Q: What does PBEsol give for a (010)-oriented monoclinic InAlPAs surface (Cc) (8.2 Å film)?
A: The γ_surf is 0.73 J/m^2.

Q: What does PBE give for the (100) surface of Ca2MgPtPd (Imm2) (8.7 Å film)?
A: The γ_surf is 0.90 J/m^2.

Q: What does SevenNet-0 (machine-learned potential) give for a (111)-oriented L12 La3In surface (Pm-3m) (5.9 Å film)?
A: The γ_surf is 0.41 J/m^2.

Task: estimate the PET-OMat-S (machine-learned potential) result for a (0001)-oriented hexagonal LiZn3 surface (P63/mmc) (4.4 Å film).
Answer: γ_surf 0.67 J/m^2